[LDA] In₂HgSe₂Te₂ (space group C2, #5), aluminum replacing indium (AlIn) (site 1 of 2), 1 out of 10: calculated largest energy gap near the Fermi level = 0.435 eV, calculated E_gap (HOMO-LUMO) = 0.435 eV
[r2SCAN] SnGe3Si6 (space group I-4m2), neutral H interstitial, 30-atom cell: maximum atomic displacement in the host lattice = 0.690 Å